Calculated properties

r2SCAN run on diamond cubic Si (Fd-3m), Sn on Si's site next to interstitial C, charge 0, Cs symmetry, local vibrational mode: the highest of 3 finished: harmonic wavenumber = 1053 cm-1, harmonic wavenumber (64-site cell, one k-point) = 1056 cm-1, harmonic wavenumber (¹³C in place of ¹²C at the defect's C) = 1019 cm-1